| Crystal | Space group | System | Method | Remark | Mass-weighted structural difference ΔQ = (Σ m_i ΔR_i²)^½ between charge states +6 and +5 [amu^½ Å] | Maximum atomic displacement between charge states +6 and +5 [Å] |
|---|---|---|---|---|---|---|
| monoclinic HfO2 | P21/c | S on O's site, on the O site with 3 Hf neighbours at a mean 2.08 Å, net spin 0 μB at charge +6 and 1 μB at charge +5, in a metastable form at charge +5 | HISS | it has rearranged away from the named sites; the same atoms are lower as another defect; one charge is never the lowest (negative U); an unsure charge correction | 4.01 | 0.38 |